Relaxed structures from a DFT study of interstitial Ge at the perfect screw dislocation in Si (Fd-3m)

They can include metastable forms and reference structures, such as a clean host or a free molecule. Learned potentials proposed many of the starting structures, and made any amorphous part.

The defect in the dipole's cell (GeSi576, charge -2), relaxed in r2SCAN:
577
Lattice="20.3435 -18.8596 1.9249 19.8426 18.8596 -1.9245 0 0 15.3992" pbc="T T T"
Si 28.891 9.811 -0.952
Si 13.283 8.969 -0.697
Si 26.657 9.068 -0.726
Si 13.28 6.613 -0.63
Si 15.504 9.774 -0.556
Si 24.413 13.01 -0.574
Si 17.764 5.874 -0.464
Si 24.438 5.924 -0.53
Si 19.982 6.681 -0.452
Si 19.974 9.038 -0.495
Si 22.196 9.843 -0.535
Si 15.501 12.133 -0.524
Si 22.19 12.202 -0.484
Si 17.721 12.934 -0.445
Si 17.792 3.52 -0.322
Si 17.696 15.289 -0.311
Si 19.909 16.104 -0.289
Si 13.571 -0.457 0.048
Si 15.735 0.359 -0.029
Si 39.045 0.381 0.017
Si 19.846 18.456 -0.04
Si 5.598 0.443 0.083
Si 24.654 -3.497 0.384
Si 13.506 -2.816 0.36
Si 5.486 2.788 0.359
Si 34.484 3.436 0.392
Si 26.877 -2.69 0.524
Si 32.254 2.605 0.534
Si 11.321 -3.705 0.645
Si 7.718 3.511 0.607
Si 11.307 -6.024 0.72
Si 7.712 5.887 0.7
Si 29.153 -6.656 0.837
Si 30.014 6.652 0.85
Si 30.019 9.014 0.922
Si 9.055 -6.689 1.045
Si 9.927 6.658 1.044
Si 9.928 9.023 0.962
Si 31.375 -5.89 1.15
Si 31.328 -3.512 1.249
Si 27.775 3.613 1.23
Si 27.771 5.95 1.17
Si 12.161 9.776 1.181
Si 25.545 9.854 1.239
Si 12.205 2.676 1.347
Si 14.411 5.841 1.338
Si 25.544 12.217 1.301
Si 6.764 -2.665 1.379
Si 16.633 6.645 1.435
Si 23.323 6.706 1.406
Si 16.627 9.002 1.384
Si 23.318 9.063 1.373
Si 18.848 9.805 1.429
Si 14.379 12.924 1.386
Si 4.545 -3.487 1.501
Si 33.562 -2.79 1.529
Ge 29.975 -0.287 1.545
Si 25.575 2.785 1.528
Si 14.427 3.483 1.488
Si 21.103 5.903 1.481
Si 18.84 12.16 1.471
Si 21.058 12.967 1.463
Si 10.287 -0.551 1.604
Si 18.917 2.733 1.636
Si 21.128 3.546 1.613
Si 21.03 15.321 1.604
Si 33.451 -0.445 1.842
Si 23.387 -0.375 1.917
Si 35.69 0.338 1.944
Si 2.193 0.416 1.909
Si 12.406 0.352 1.882
Si 18.984 0.382 1.904
Si 25.573 0.434 1.854
Si 16.78 -0.436 1.954
Si 6.679 -0.339 2.028
Si 19.15 -16.126 2.187
Si 21.363 -15.308 2.204
Si 21.292 -3.537 2.207
Si 16.834 -2.789 2.185
Si 21.348 -12.952 2.334
Si 19.093 -6.704 2.338
Si 21.313 -5.893 2.347
Si 14.622 -3.595 2.29
Si 23.506 -2.721 2.252
Si 35.64 2.687 2.265
Si 4.359 3.578 2.284
Si 16.867 -12.236 2.377
Si 23.567 -12.144 2.407
Si 16.872 -9.874 2.425
Si 23.573 -9.784 2.439
Si 19.095 -9.063 2.381
Si 14.632 -5.95 2.421
Si 14.642 -13.052 2.47
Si 25.808 -6.608 2.507
Si 10.156 -2.775 2.512
Si 12.411 -9.101 2.625
Si 25.793 -8.968 2.573
Si 12.417 -6.751 2.631
Si 28.06 -3.44 2.559
Si 31.15 3.469 2.571
Si 28.045 -5.821 2.701
Si 8.814 2.868 2.653
Si 31.143 5.834 2.708
Si 8.713 0.562 2.931
Si 28.894 9.821 2.901
Si 7.936 -5.868 3.037
Si 11.06 5.85 3.036
Si 32.505 -6.73 3.087
Si 30.228 -2.572 3.128
Si 28.906 2.887 3.137
Si 26.662 6.707 3.144
Si 13.281 8.992 3.148
Si 26.662 9.066 3.136
Si 7.948 -3.499 3.155
Si 11.061 3.484 3.179
Si 13.286 6.632 3.22
Si 24.439 5.926 3.326
Si 15.505 9.783 3.291
Si 22.192 9.838 3.312
Si 15.499 12.14 3.32
Si 24.408 13.001 3.264
Si 34.703 -3.578 3.441
Si 28.782 0.61 3.411
Si 17.757 5.867 3.383
Si 19.976 6.676 3.394
Si 19.971 9.032 3.352
Si 22.187 12.195 3.362
Si 17.72 12.939 3.403
Si 3.396 -2.718 3.482
Si 15.565 2.695 3.47
Si 17.781 3.511 3.521
Si 24.459 3.57 3.452
Si 17.699 15.295 3.537
Si 36.921 -2.785 3.554
Si 22.247 2.766 3.558
Si 19.909 16.107 3.563
Si 3.245 -0.377 3.82
Si 26.704 -0.354 3.819
Si 36.885 -0.433 3.803
Si 15.605 0.353 3.828
Si 22.3 0.414 3.819
Si 39.088 0.382 3.847
Si 19.85 18.457 3.832
Si 13.381 -0.463 3.93
Si 20.108 -0.404 3.85
Si 5.409 0.438 3.897
Si 32.444 0.352 3.91
Si 22.492 -16.093 4.102
Si 18.015 -15.354 4.142
Si 17.956 -3.573 4.124
Si 20.167 -2.756 4.101
Si 24.649 -3.491 4.243
Si 13.492 -2.808 4.208
Si 5.473 2.797 4.208
Si 18.002 -12.997 4.279
Si 24.69 -12.928 4.334
Si 20.222 -12.184 4.267
Si 20.221 -9.826 4.308
Si 22.444 -9.019 4.348
Si 15.757 -6.733 4.332
Si 22.444 -6.66 4.297
Si 17.975 -5.929 4.256
Si 34.512 3.478 4.255
Si 13.531 -12.254 4.44
Si 15.755 -9.091 4.365
Si 24.667 -5.852 4.393
Si 26.872 -2.681 4.37
Si 32.291 2.674 4.408
Si 26.913 -12.143 4.503
Si 13.536 -9.899 4.503
Si 26.919 -9.786 4.513
Si 11.26 -3.53 4.459
Si 7.658 3.686 4.492
Si 11.266 -5.906 4.555
Si 30.377 -0.511 4.574
Si 7.673 6.006 4.565
Si 29.162 -6.671 4.68
Si 30.01 6.65 4.699
Si 29.149 -9.031 4.759
Si 9.934 9.028 4.812
Si 30.018 9.012 4.77
Si 9.051 -6.674 4.902
Si 9.925 6.67 4.889
Si 31.405 -5.973 4.991
Si 31.396 -3.636 5.016
Si 12.166 9.773 5.045
Si 27.785 3.569 5.14
Si 27.779 5.927 5.053
Si 25.532 9.87 5.083
Si 6.773 -2.695 5.2
Si 12.213 2.647 5.223
Si 14.408 5.829 5.185
Si 16.626 8.999 5.23
Si 23.313 9.065 5.222
Si 25.531 12.224 5.151
Si 14.387 12.916 5.243
Si 4.551 -3.502 5.339
Si 14.433 3.467 5.341
Si 21.096 5.905 5.328
Si 16.63 6.64 5.283
Si 23.315 6.708 5.254
Si 18.848 9.806 5.276
Si 18.843 12.163 5.318
Si 21.063 12.972 5.311
Si 33.593 -2.801 5.379
Si 25.57 2.789 5.39
Si 8.69 0.532 5.452
Si 18.907 2.735 5.48
Si 21.118 3.55 5.459
Si 21.04 15.329 5.451
Si 6.571 -0.371 5.732
Si 33.663 -0.442 5.721
Si 18.972 0.382 5.725
Si 25.612 0.442 5.714
Si 16.782 -0.438 5.753
Si 23.411 -0.372 5.782
Si 2.208 0.416 5.806
Si 35.833 0.358 5.784
Si 12.299 0.322 5.874
Si 19.16 -16.127 6.027
Si 21.372 -15.315 6.048
Si 16.828 -2.788 6.024
Si 14.618 -3.599 6.134
Si 21.29 -3.533 6.061
Si 23.504 -2.718 6.11
Si 35.675 2.7 6.112
Si 4.357 3.574 6.139
Si 21.353 -12.959 6.18
Si 16.878 -12.218 6.228
Si 19.098 -9.055 6.233
Si 19.095 -6.698 6.191
Si 21.314 -5.889 6.198
Si 14.657 -13.024 6.33
Si 23.572 -12.154 6.256
Si 16.877 -9.861 6.277
Si 23.569 -9.798 6.287
Si 14.633 -5.953 6.261
Si 12.406 -9.094 6.447
Si 25.797 -9.016 6.418
Si 12.409 -6.736 6.433
Si 25.795 -6.654 6.354
Si 28.023 -3.51 6.407
Si 8.821 2.755 6.359
Si 31.123 3.465 6.441
Si 28.024 -5.873 6.541
Si 10.164 -2.885 6.505
Si 31.131 5.838 6.562
Si 28.889 9.818 6.747
Si 10.266 -0.579 6.78
Si 7.918 -5.864 6.893
Si 30.285 -2.939 6.945
Si 30.444 -0.622 6.941
Si 11.043 5.845 6.88
Si 32.512 -6.735 6.963
Si 7.917 -3.499 7.033
Si 11.03 3.478 7.001
Si 26.64 6.752 6.973
Si 13.286 8.963 6.995
Si 26.649 9.094 6.976
Si 28.905 2.752 7.051
Si 13.281 6.609 7.066
Si 15.506 9.77 7.14
Si 24.411 13.013 7.122
Si 17.761 5.875 7.233
Si 24.431 5.933 7.174
Si 19.979 6.683 7.245
Si 19.972 9.039 7.203
Si 22.194 9.847 7.162
Si 15.505 12.127 7.172
Si 22.189 12.205 7.214
Si 34.72 -3.588 7.293
Si 3.414 -2.717 7.325
Si 15.579 2.702 7.327
Si 24.442 3.577 7.303
Si 17.723 12.932 7.254
Si 36.931 -2.787 7.41
Si 22.23 2.77 7.405
Si 17.788 3.521 7.374
Si 17.703 15.287 7.391
Si 19.913 16.103 7.412
Si 13.568 -0.456 7.744
Si 3.374 -0.375 7.684
Si 20.06 -0.404 7.693
Si 26.651 -0.381 7.713
Si 36.904 -0.438 7.682
Si 32.478 0.317 7.667
Si 15.731 0.36 7.664
Si 22.257 0.417 7.652
Si 39.084 0.385 7.708
Si 19.851 18.454 7.667
Si 5.598 0.442 7.783
Si 20.154 -2.755 7.949
Si 22.489 -16.091 7.961
Si 18.041 -15.342 7.988
Si 17.944 -3.568 7.972
Si 28.757 0.55 8.016
Si 18.013 -12.988 8.126
Si 20.231 -12.181 8.113
Si 22.44 -6.665 8.146
Si 17.966 -5.925 8.106
Si 24.643 -3.508 8.09
Si 13.506 -2.815 8.058
Si 5.485 2.786 8.058
Si 34.529 3.469 8.097
Si 24.69 -12.93 8.193
Si 20.225 -9.826 8.155
Si 15.75 -9.087 8.217
Si 22.445 -9.021 8.196
Si 15.747 -6.73 8.184
Si 24.663 -5.866 8.236
Si 26.864 -2.706 8.23
Si 32.31 2.65 8.229
Si 13.521 -12.238 8.292
Si 11.321 -3.703 8.344
Si 7.717 3.507 8.307
Si 26.906 -12.132 8.402
Si 13.522 -9.873 8.351
Si 26.912 -9.782 8.393
Si 11.307 -6.021 8.419
Si 7.711 5.881 8.401
Si 29.154 -6.682 8.534
Si 30.013 6.668 8.549
Si 29.149 -9.042 8.612
Si 30.02 9.027 8.623
Si 9.055 -6.684 8.745
Si 9.927 6.648 8.746
Si 9.929 9.01 8.666
Si 31.393 -5.974 8.867
Si 31.399 -3.63 8.933
Si 27.755 3.683 8.928
Si 27.759 6.006 8.868
Si 12.17 9.738 8.889
Si 25.536 9.874 8.939
Si 12.204 2.676 9.047
Si 14.41 5.84 9.038
Si 25.54 12.231 9.002
Si 6.763 -2.664 9.079
Si 16.632 6.643 9.134
Si 23.314 6.716 9.104
Si 16.626 9 9.084
Si 23.313 9.072 9.072
Si 18.847 9.805 9.129
Si 14.388 12.9 9.091
Si 4.544 -3.484 9.2
Si 33.605 -2.819 9.229
Si 25.567 2.793 9.228
Si 14.426 3.483 9.188
Si 21.096 5.908 9.18
Si 18.839 12.16 9.173
Si 21.057 12.968 9.164
Si 10.287 -0.55 9.302
Si 18.906 2.736 9.334
Si 21.116 3.552 9.312
Si 21.028 15.321 9.309
Si 33.586 -0.467 9.557
Si 23.333 -0.38 9.618
Si 2.198 0.415 9.612
Si 12.407 0.352 9.581
Si 18.963 0.385 9.603
Si 25.504 0.431 9.555
Si 35.777 0.352 9.626
Si 16.765 -0.435 9.652
Si 6.677 -0.339 9.729
Si 19.163 -16.123 9.882
Si 21.372 -15.306 9.902
Si 21.281 -3.54 9.906
Si 16.83 -2.787 9.884
Si 21.35 -12.951 10.033
Si 19.092 -6.702 10.037
Si 21.31 -5.894 10.046
Si 14.62 -3.594 9.989
Si 23.492 -2.723 9.952
Si 35.668 2.697 9.968
Si 4.359 3.575 9.985
Si 16.883 -12.222 10.076
Si 23.567 -12.148 10.106
Si 16.877 -9.865 10.124
Si 23.568 -9.791 10.138
Si 19.098 -9.058 10.081
Si 14.632 -5.948 10.12
Si 14.66 -13.028 10.169
Si 25.793 -6.631 10.207
Si 10.157 -2.773 10.211
Si 12.413 -9.094 10.324
Si 25.787 -8.985 10.273
Si 12.417 -6.745 10.331
Si 28.04 -3.501 10.265
Si 31.161 3.486 10.264
Si 28.03 -5.868 10.393
Si 8.813 2.866 10.354
Si 31.152 5.849 10.401
Si 28.776 0.58 10.476
Si 8.711 0.56 10.632
Si 28.892 9.829 10.601
Si 7.935 -5.863 10.737
Si 11.059 5.847 10.74
Si 32.523 -6.779 10.806
Si 30.283 -2.849 10.821
Si 28.909 2.883 10.775
Si 26.647 6.743 10.837
Si 26.654 9.092 10.834
Si 7.948 -3.495 10.855
Si 11.061 3.481 10.88
Si 13.288 6.622 10.926
Si 13.285 8.978 10.861
Si 24.432 5.937 11.021
Si 15.508 9.774 10.995
Si 22.19 9.84 11.014
Si 15.502 12.13 11.03
Si 24.408 13.003 10.969
Si 24.446 3.582 11.145
Si 17.755 5.868 11.085
Si 19.974 6.678 11.096
Si 19.969 9.034 11.054
Si 22.186 12.197 11.064
Si 17.719 12.937 11.108
Si 34.712 -3.606 11.155
Si 3.395 -2.719 11.185
Si 15.563 2.696 11.172
Si 17.778 3.512 11.224
Si 17.69 15.293 11.248
Si 36.923 -2.792 11.258
Si 22.236 2.77 11.253
Si 19.902 16.105 11.268
Si 26.769 -0.33 11.438
Si 3.242 -0.378 11.526
Si 20.082 -0.405 11.548
Si 36.884 -0.439 11.525
Si 32.556 0.346 11.547
Si 15.603 0.355 11.532
Si 22.262 0.418 11.515
Si 19.837 18.455 11.546
Si 30.447 -0.613 11.552
Si 13.379 -0.462 11.632
Si 5.407 0.437 11.601
Si 39.087 0.378 11.556
Si 22.494 -16.095 11.803
Si 18.038 -15.347 11.841
Si 17.952 -3.573 11.824
Si 20.162 -2.757 11.801
Si 24.65 -3.48 11.934
Si 13.493 -2.806 11.909
Si 5.471 2.796 11.911
Si 18.011 -12.99 11.979
Si 24.687 -12.932 12.035
Si 20.229 -12.18 11.968
Si 20.224 -9.823 12.008
Si 22.446 -9.016 12.048
Si 15.757 -6.731 12.033
Si 22.445 -6.656 11.996
Si 17.975 -5.927 11.956
Si 34.526 3.475 11.954
Si 13.54 -12.245 12.14
Si 15.758 -9.087 12.066
Si 24.668 -5.846 12.09
Si 26.873 -2.66 12.055
Si 32.308 2.668 12.089
Si 26.91 -12.151 12.204
Si 13.54 -9.892 12.203
Si 26.913 -9.796 12.215
Si 11.261 -3.527 12.159
Si 7.657 3.685 12.194
Si 11.267 -5.902 12.256
Si 7.67 6.004 12.267
Si 29.148 -6.687 12.387
Si 30.017 6.653 12.392
Si 29.142 -9.045 12.459
Si 9.931 9.028 12.517
Si 30.02 9.015 12.466
Si 9.051 -6.668 12.602
Si 9.923 6.669 12.591
Si 31.404 -6.027 12.7
Si 27.781 5.933 12.71
Si 31.401 -3.708 12.762
Si 27.782 3.582 12.773
Si 12.164 9.77 12.753
Si 25.532 9.869 12.791
Si 6.773 -2.695 12.901
Si 12.214 2.645 12.926
Si 14.41 5.827 12.892
Si 16.627 8.997 12.936
Si 23.312 9.066 12.923
Si 25.532 12.223 12.856
Si 14.381 12.914 12.946
Si 4.551 -3.5 13.042
Si 14.434 3.465 13.046
Si 21.097 5.906 13.029
Si 16.631 6.638 12.987
Si 23.315 6.709 12.956
Si 18.849 9.805 12.979
Si 18.843 12.162 13.022
Si 21.063 12.971 13.013
Si 33.586 -2.815 13.074
Si 25.57 2.795 13.066
Si 8.691 0.531 13.154
Si 18.909 2.735 13.182
Si 21.12 3.551 13.161
Si 21.038 15.327 13.153
Si 25.622 0.447 13.347
Si 6.572 -0.371 13.434
Si 23.414 -0.367 13.439
Si 18.973 0.383 13.433
Si 33.594 -0.467 13.468
Si 16.782 -0.437 13.458
Si 35.782 0.338 13.494
Si 2.199 0.414 13.513
Si 12.3 0.32 13.578
Si 19.162 -16.13 13.734
Si 16.829 -2.788 13.726
Si 21.374 -15.317 13.751
Si 14.619 -3.598 13.835
Si 21.294 -3.53 13.757
Si 23.506 -2.709 13.802
Si 35.662 2.681 13.819
Si 4.356 3.575 13.841
Si 21.352 -12.961 13.883
Si 16.883 -12.218 13.928
Si 19.1 -9.053 13.934
Si 19.097 -6.697 13.891
Si 21.316 -5.887 13.898
Si 30.319 -0.59 13.919
Si 14.663 -13.025 14.027
Si 23.571 -12.155 13.957
Si 16.879 -9.86 13.977
Si 23.568 -9.798 13.988
Si 14.634 -5.952 13.962
Si 12.408 -9.092 14.147
Si 25.794 -9.013 14.117
Si 12.41 -6.734 14.133
Si 25.792 -6.65 14.051
Si 28.011 -3.496 14.088
Si 8.822 2.755 14.06
Si 31.138 3.47 14.125
Si 28.016 -5.862 14.241
Si 10.165 -2.885 14.205
Si 31.139 5.839 14.254
Si 10.267 -0.579 14.482
Si 7.919 -5.864 14.595
Si 30.241 -2.834 14.578
Si 11.043 5.846 14.581
Si 32.508 -6.739 14.684
Si 7.918 -3.499 14.734
Si 28.9 2.816 14.666
Si 11.03 3.478 14.702
Si 26.655 6.717 14.669
Si 34.692 -3.592 15.007
Si 3.413 -2.718 15.027
Si 15.583 2.7 15.03
Si 24.456 3.57 14.997
Si 36.906 -2.788 15.116
Si 28.725 0.531 15.081
Si 22.243 2.766 15.101
Si 22.295 0.415 15.345
Si 3.374 -0.375 15.385
Si 20.088 -0.403 15.392
Si 26.64 -0.381 15.35
Si 36.852 -0.438 15.402
Si 32.199 0.267 15.358
Si 20.163 -2.755 15.649
Si 22.488 -16.092 15.665
Si 18.029 -15.352 15.689
Si 17.95 -3.567 15.672
Si 18.007 -12.996 15.828
Si 20.226 -12.185 15.815
Si 22.445 -6.661 15.846
Si 17.969 -5.923 15.806
Si 24.691 -12.928 15.894
Si 20.224 -9.828 15.856
Si 15.752 -9.087 15.917
Si 22.445 -9.019 15.897
Si 15.75 -6.729 15.884
Si 24.667 -5.856 15.936
Si 13.525 -12.239 15.99
Si 26.906 -12.125 16.102
Si 13.525 -9.874 16.05
Si 26.913 -9.773 16.092
Si 29.147 -9.022 16.311
